Computed values

trigonal Ba$_2$SrAl$_2$SnO$_9$ in P$\bar{3}$m1 (+0.75% equibiaxial strain in (0001)) was studied in r²SCAN, where its calculated band-gap energy equals 0.00 eV.
monoclinic LuScGe$_2$O$_7$ in C2 was studied in PBEsol, where its calculated band-gap energy equals 3.96 eV.